DFT results

formula	theory	remark	result
amorphous Sn59In27Ga14 oxide	r2SCAN+rVV10	a learned potential made the glass; this method failed its lab check; its conductivities tend to be low	Allen–Feldman thermal conductivity κAF at T = 100 K 0.438 W/m-K; Allen–Feldman thermal conductivity κAF at T = 150 K 0.584 W/m-K; Allen–Feldman thermal conductivity κAF at T = 200 K 0.686 W/m-K; Allen–Feldman thermal conductivity κAF at T = 250 K 0.758 W/m-K; Allen–Feldman thermal conductivity κAF at T = 400 K 0.871 W/m-K; Allen–Feldman thermal conductivity κAF at T = 500 K 0.905 W/m-K
a-Si0.73Al0.17Ge0.1O1.915	r2SCAN+rVV10	a learned potential made the glass; the cells have voids; this method failed its lab check; its conductivities tend to be low	Allen–Feldman thermal conductivity κAF at T = 600 K 1.03 W/m-K
a-C0.51Si0.49 (ρ = 2.469 g/cm³)	r2SCAN+rVV10	a learned potential made the glass; the glass is under strong stress; this method failed its lab check; its conductivities tend to be low	Allen–Feldman thermal conductivity κAF at T = 600 K 1.40 W/m-K
a-Si0.57Ca0.43O1.57	r2SCAN+rVV10	a learned potential made the glass; this method failed its lab check; its conductivities tend to be low	Allen–Feldman thermal conductivity κAF at T = 600 K 0.944 W/m-K
a-Nb0.78La0.22O2.28	r2SCAN+rVV10	a learned potential made the glass; this method failed its lab check; its conductivities tend to be low	Allen–Feldman thermal conductivity κAF at T = 100 K 0.381 W/m-K; Allen–Feldman thermal conductivity κAF at T = 150 K 0.517 W/m-K; Allen–Feldman thermal conductivity κAF at T = 200 K 0.613 W/m-K; Allen–Feldman thermal conductivity κAF at T = 250 K 0.682 W/m-K; Allen–Feldman thermal conductivity κAF at T = 400 K 0.799 W/m-K; Allen–Feldman thermal conductivity κAF at T = 500 K 0.837 W/m-K
a-Si0.92Ca0.08OxNy (N/(N+O) = 0.76)	r2SCAN+rVV10	a learned potential made the glass; this method failed its lab check; its conductivities tend to be low	Allen–Feldman thermal conductivity κAF at T = 100 K 0.451 W/m-K; Allen–Feldman thermal conductivity κAF at T = 150 K 0.725 W/m-K; Allen–Feldman thermal conductivity κAF at T = 200 K 0.937 W/m-K; Allen–Feldman thermal conductivity κAF at T = 250 K 1.10 W/m-K; Allen–Feldman thermal conductivity κAF at T = 400 K 1.38 W/m-K; Allen–Feldman thermal conductivity κAF at T = 500 K 1.48 W/m-K
amorphous Zr50Ti30Bi20 oxide	r2SCAN+rVV10	a learned potential made the glass; this method failed its lab check; its conductivities tend to be low	Allen–Feldman thermal conductivity κAF at T = 600 K 1.05 W/m-K
amorphous As36Ga28Se36	r2SCAN+rVV10	a learned potential made the glass; this method failed its lab check; its conductivities tend to be low	Allen–Feldman thermal conductivity κAF at T = 100 K 0.187 W/m-K; Allen–Feldman thermal conductivity κAF at T = 150 K 0.204 W/m-K; Allen–Feldman thermal conductivity κAF at T = 200 K 0.211 W/m-K; Allen–Feldman thermal conductivity κAF at T = 250 K 0.215 W/m-K; Allen–Feldman thermal conductivity κAF at T = 400 K 0.219 W/m-K; Allen–Feldman thermal conductivity κAF at T = 500 K 0.220 W/m-K
a-S34Sb15Se51	r2SCAN+rVV10	a learned potential made the glass; this method failed its lab check; its conductivities tend to be low	Allen–Feldman thermal conductivity κAF at T = 100 K 0.132 W/m-K; Allen–Feldman thermal conductivity κAF at T = 150 K 0.138 W/m-K; Allen–Feldman thermal conductivity κAF at T = 200 K 0.141 W/m-K; Allen–Feldman thermal conductivity κAF at T = 250 K 0.142 W/m-K; Allen–Feldman thermal conductivity κAF at T = 400 K 0.144 W/m-K; Allen–Feldman thermal conductivity κAF at T = 500 K 0.144 W/m-K
amorphous Hf60La40 oxynitride with 17% N	r2SCAN+rVV10	a learned potential made the glass; this method failed its lab check; its conductivities tend to be low	Allen–Feldman thermal conductivity κAF at T = 100 K 0.409 W/m-K; Allen–Feldman thermal conductivity κAF at T = 150 K 0.547 W/m-K; Allen–Feldman thermal conductivity κAF at T = 200 K 0.648 W/m-K; Allen–Feldman thermal conductivity κAF at T = 250 K 0.718 W/m-K; Allen–Feldman thermal conductivity κAF at T = 400 K 0.825 W/m-K; Allen–Feldman thermal conductivity κAF at T = 500 K 0.857 W/m-K
a-Hf0.74Al0.18La0.08OxNy (N/(N+O) = 0.25)	r2SCAN+rVV10	a learned potential made the glass; this method failed its lab check; its conductivities tend to be low	Allen–Feldman thermal conductivity κAF at T = 100 K 0.373 W/m-K; Allen–Feldman thermal conductivity κAF at T = 150 K 0.512 W/m-K; Allen–Feldman thermal conductivity κAF at T = 200 K 0.623 W/m-K; Allen–Feldman thermal conductivity κAF at T = 250 K 0.706 W/m-K; Allen–Feldman thermal conductivity κAF at T = 400 K 0.844 W/m-K; Allen–Feldman thermal conductivity κAF at T = 500 K 0.887 W/m-K
a-Bi0.67W0.33O1.995	r2SCAN+rVV10	a learned potential made the glass; the cells have voids; this method failed its lab check; its conductivities tend to be low	Allen–Feldman thermal conductivity κAF at T = 600 K 0.482 W/m-K
amorphous La76Sc24 oxide	r2SCAN+rVV10	a learned potential made the glass; this method failed its lab check; its conductivities tend to be low	Allen–Feldman thermal conductivity κAF at T = 100 K 0.444 W/m-K; Allen–Feldman thermal conductivity κAF at T = 150 K 0.590 W/m-K; Allen–Feldman thermal conductivity κAF at T = 200 K 0.684 W/m-K; Allen–Feldman thermal conductivity κAF at T = 250 K 0.744 W/m-K; Allen–Feldman thermal conductivity κAF at T = 400 K 0.831 W/m-K; Allen–Feldman thermal conductivity κAF at T = 500 K 0.855 W/m-K
a-In0.56Sn0.37Ge0.07O1.72	r2SCAN+rVV10	a learned potential made the glass; this method failed its lab check; its conductivities tend to be low	Allen–Feldman thermal conductivity κAF at T = 100 K 0.435 W/m-K; Allen–Feldman thermal conductivity κAF at T = 150 K 0.575 W/m-K; Allen–Feldman thermal conductivity κAF at T = 200 K 0.672 W/m-K; Allen–Feldman thermal conductivity κAF at T = 250 K 0.739 W/m-K; Allen–Feldman thermal conductivity κAF at T = 400 K 0.843 W/m-K; Allen–Feldman thermal conductivity κAF at T = 500 K 0.874 W/m-K
a-Ti0.69Nb0.19Bi0.12O2.035	r2SCAN+rVV10	a learned potential made the glass; this method failed its lab check; its conductivities tend to be low	Allen–Feldman thermal conductivity κAF at T = 100 K 0.446 W/m-K; Allen–Feldman thermal conductivity κAF at T = 150 K 0.654 W/m-K; Allen–Feldman thermal conductivity κAF at T = 200 K 0.807 W/m-K; Allen–Feldman thermal conductivity κAF at T = 250 K 0.917 W/m-K; Allen–Feldman thermal conductivity κAF at T = 400 K 1.10 W/m-K; Allen–Feldman thermal conductivity κAF at T = 500 K 1.15 W/m-K
amorphous Al63Zr37 oxide	r2SCAN+rVV10	a learned potential made the glass; this method failed its lab check; its conductivities tend to be low	Allen–Feldman thermal conductivity κAF at T = 600 K 1.41 W/m-K
amorphous Si51Ca49 oxynitride with 39% N	r2SCAN+rVV10	a learned potential made the glass; this method failed its lab check; its conductivities tend to be low	Allen–Feldman thermal conductivity κAF at T = 100 K 0.474 W/m-K; Allen–Feldman thermal conductivity κAF at T = 150 K 0.656 W/m-K; Allen–Feldman thermal conductivity κAF at T = 200 K 0.775 W/m-K; Allen–Feldman thermal conductivity κAF at T = 250 K 0.856 W/m-K; Allen–Feldman thermal conductivity κAF at T = 400 K 0.989 W/m-K; Allen–Feldman thermal conductivity κAF at T = 500 K 1.03 W/m-K
amorphous GeO2	r2SCAN+rVV10	a learned potential made the glass; this method failed its lab check; its conductivities tend to be low	Allen–Feldman thermal conductivity κAF at T = 600 K 0.634 W/m-K
amorphous C61H39 at 1.654 g/cm³	r2SCAN+rVV10	a learned potential made the glass; this method failed its lab check; its conductivities tend to be low	Allen–Feldman thermal conductivity κAF at T = 100 K 0.348 W/m-K; Allen–Feldman thermal conductivity κAF at T = 150 K 0.530 W/m-K; Allen–Feldman thermal conductivity κAF at T = 200 K 0.687 W/m-K; Allen–Feldman thermal conductivity κAF at T = 250 K 0.820 W/m-K; Allen–Feldman thermal conductivity κAF at T = 400 K 1.10 W/m-K; Allen–Feldman thermal conductivity κAF at T = 500 K 1.22 W/m-K
amorphous Ge30Sb10Se60	r2SCAN+rVV10	a learned potential made the glass; this method failed its lab check; its conductivities tend to be low	Allen–Feldman thermal conductivity κAF at T = 100 K 0.151 W/m-K; Allen–Feldman thermal conductivity κAF at T = 150 K 0.161 W/m-K; Allen–Feldman thermal conductivity κAF at T = 200 K 0.166 W/m-K; Allen–Feldman thermal conductivity κAF at T = 250 K 0.168 W/m-K; Allen–Feldman thermal conductivity κAF at T = 400 K 0.170 W/m-K; Allen–Feldman thermal conductivity κAF at T = 500 K 0.171 W/m-K
amorphous Ti85Bi8Si7 oxide	r2SCAN+rVV10	a learned potential made the glass; this method failed its lab check; its conductivities tend to be low	Allen–Feldman thermal conductivity κAF at T = 100 K 0.467 W/m-K; Allen–Feldman thermal conductivity κAF at T = 150 K 0.691 W/m-K; Allen–Feldman thermal conductivity κAF at T = 200 K 0.857 W/m-K; Allen–Feldman thermal conductivity κAF at T = 250 K 0.976 W/m-K; Allen–Feldman thermal conductivity κAF at T = 400 K 1.17 W/m-K; Allen–Feldman thermal conductivity κAF at T = 500 K 1.24 W/m-K
a-Ta0.31Ti0.31Si0.17Te0.21O2.155	r2SCAN+rVV10	a learned potential made the glass; this method failed its lab check; its conductivities tend to be low	Allen–Feldman thermal conductivity κAF at T = 600 K 0.792 W/m-K
a-Al0.68Mg0.23B0.09OxNy (N/(N+O) = 0.09)	r2SCAN+rVV10	a learned potential made the glass; this method failed its lab check; its conductivities tend to be low	Allen–Feldman thermal conductivity κAF at T = 100 K 0.559 W/m-K; Allen–Feldman thermal conductivity κAF at T = 150 K 0.870 W/m-K; Allen–Feldman thermal conductivity κAF at T = 200 K 1.10 W/m-K; Allen–Feldman thermal conductivity κAF at T = 250 K 1.26 W/m-K; Allen–Feldman thermal conductivity κAF at T = 400 K 1.53 W/m-K; Allen–Feldman thermal conductivity κAF at T = 500 K 1.62 W/m-K
a-La0.33Ta0.29Ti0.2Ge0.18O1.98	r2SCAN+rVV10	a learned potential made the glass; this method failed its lab check; its conductivities tend to be low	Allen–Feldman thermal conductivity κAF at T = 600 K 0.820 W/m-K